Calculated properties

monoclinic ZrO2 [P21/c], Ta on Zr's site next to interstitial H, charge +1, spin 1/2, about C1 symmetry, nucleus: Ta with 7 O at 2.06 to 2.20 Å and 1 H at 2.36 Å, part of the defect and with the most spin | DD-PBE0 on HSE06 geometries (remark: transition-metal guests' couplings missed their lab check; this charge is never the stable one; much of the isotropic part may be the PAW potential's error; the PAW potential made test molecules' isotropic parts too large; the orbital term is left out, and may be large; the isotropic part lacks core polarization) | isotropic hyperfine interaction parameter for tantalum-181 -509 MHz
amorphous Ga-Zn oxide (Ga:Zn = 1:1), Zn atom (bonded to 4 O; 3.27 Å from the defect) at interstitial H (charge -1; as H on metal; nearest metals Zn at 1.6 Å, Zn at 1.8 Å, Ga at 2.9 Å, Zn at 3.2 Å and Zn at 3.3 Å) | DFT (r2SCAN) (remark: such values missed their lab check; a learned potential made the glass; usually not the lowest form at this charge) | C_Q(⁶⁷Zn) 41.8 MHz | EFG asymmetry parameter η 0.50
Si(111), with one OH on each top Si atom, ordered monolayer of the aminosilane C14H16F17NSi (O-H* + R-SiMe2(NMe2) → O-SiMe2R* + HNMe2, R = 1H,1H,2H,2H-perfluorodecyl), 2.61 molecules per nm², 1 per cell | rev-vdW-DF2 (remark: this kind of calculation missed its lab check; such tilts were far too large) | angle between the chain axis and the surface normal 35 degrees
(111) face of bare nickel, ordered monolayer of the carboxylic acid C11H5F17O2 (R-COOH → RCOO* + ½ H2, R = 1H,1H,2H,2H-perfluorodecyl), 2.75 molecules per nm², 1 per cell | r²SCAN+rVV10 on rev-vdW-DF2 geometries (remark: not checked against measurements; uncertain by about 0.2 μB) | m_spin(coated FM slab) − m_spin(uncoated FM slab) 0.4 μB per molecule
baddeleyite-type hafnium oxide, vacancy on the O sublattice complexed with a Ca dopant on a Hf site (V_O–Ca_Hf), on the O site with 3 Hf neighbours at a mean 2.08 Å, net spin 1 μB at charge +1 and 0 μB at charge 0 | DD-r²SCAN (remark: one charge is never the lowest (negative U); the host also self-traps holes; from an extrapolated curve; such barriers missed their lab check, and real ones can be far lower) | ΔEb for hole capture, q = 0 (classical, from potential energy curves along the configuration coordinate) 0.01 eV | Marcus-theory energy barrier to hole capture, initial charge 0 0.02 eV
luzonite Ga3AlAs4 [P-43m], P on Ga's site, an ordered alloy | r²SCAN with HSE06 band edges | (2+/+) CTL above the VBM 0.62 eV | (2+/+) CTL below the CBM 1.05 eV | (+/0) CTL above the VBM 0.99 eV | (+/0) CTL below the CBM 0.68 eV
the reaction (CH3)2NNH2* → CH3N(CH2)NH2* + H* on Ru(0001) precovered with 1.3 hfac per nm², 1.59 nm² cell, hfac: hexafluoroacetylacetonate | optB88-vdW//rev-vdW-DF2 (remark: the same calculation in rev-vdW-DF2 missed its lab check on clean surfaces' barriers; the clean surface's cell may differ in width) | transition-state destabilization relative to the clean surface, both energies referenced to the gas (positive = less stable) -0.70 eV
initially bare Ge(100), with buckled dimers (p(2×2)), after adsorbing 0.8 S per nm², removal of one surface atom as Ge(g), 1.28 nm² cell | RPBE//r²SCAN+rVV10 (remark: not checked against measurements; an upper bound) | removal energy of the most easily removed site found, with surface species providing any ligands 3.12 eV
monoclinic gallium oxide, vacancy on the O sublattice complexed with a Be dopant on a Ga site (V_O–Be_Ga), on the Ga site with 4 O neighbours at a mean 1.84 Å and the O site with 3 Ga neighbours at a mean 1.91 Å, net spin 1 μB at charge 0 and 0 μB at charge -1, in a metastable form at charge -1 | DFT (r2SCAN) (remark: one charge is never the lowest (negative U); from an extrapolated curve; such values missed their lab check) | reorganization energy in charge state -1, from the optimized geometry of charge state 0 1.34 eV | HR factor, q = -1, starting at the q = 0 geometry 51
Al3V [I4/mmm], antisite disorder, D022 structure, long-range order parameter 0.75, where 1 is ordered and 0 random, begun with parallel moments | LDA on PBEsol geometries | average magnitude of the atomic magnetic moments 0.00 μB | largest local magnetic moment magnitude 0.01 μB
the reaction HCOOH* → CHOH* + O* on Ir(111) precovered with 2.9 PF3 per nm², 1.03 nm² cell | optB88-vdW//rev-vdW-DF2 (remark: the same calculation in rev-vdW-DF2 missed its lab check on clean surfaces' barriers; any barrier to entering the layer is left out) | apparent activation energy relative to the gas-phase reactant 0.18 eV
OH-terminated α-cristobalite SiO₂(101) bearing 4.9 single Si–OH groups per square nanometer, N atom (in C4H12NO3Si; bonded to 2 C and Si) of the adsorbed product of the step O-SiH2(NEt2)* + O3 → O-SiH2(NEtCHMe-OOOH)* (earlier: SiH2(NEt2)2 binds at O-H and loses NEt2 as HNEt2), coverage 0.61 per nm² | PBEsol ΔSCF on r²SCAN+rVV10 geometries (remark: its lab check passed, but had no case like this; the product may have lower forms) | N 1s core-level binding energy (CLBE, from the surface's pre-adsorption vacuum level, aligned to one measured peak) 404.55 eV